Hf2ZrSn2N2 (0001) in P6_3/mmc (slab: large) was studied in RPBE, where its adsorption energy of H by RPBE equals 0.33 eV.

CaAg8Cd2MnGe4Te8Se8 in C2 was studied in r2SCAN+rVV10, where its volume equals 28.7 Å³/atom.

Cu3SbTe4 in P-43m was studied in r2SCAN meta-GGA, where its net moment equals 0.00 μB/atom.

Within DFT-LDA, Hf5In7Ga5Sn3 in F222 is found to have a net moment of 0.00 μB/atom.

NaAc3CdO6 in R-3c was studied in r2SCAN meta-GGA, where its shear modulus equals 50 GPa and its Young's modulus equals 132 GPa.

Within r2SCAN+rVV10, averaged at 300 K, Dy6H8O3Cl4 in P3m1 is found to have a mean hole mass of 0.36 mₑ.

Within HSE06, on the structure from r2SCAN+rVV10, TmLuO2(O2) in P2_1/m is found to have an electronic permittivity in HSE06 of 3.65.

GeSi2 in Cmcm was studied in r2SCAN meta-GGA, where its energy of formation equals 0.02 eV/atom.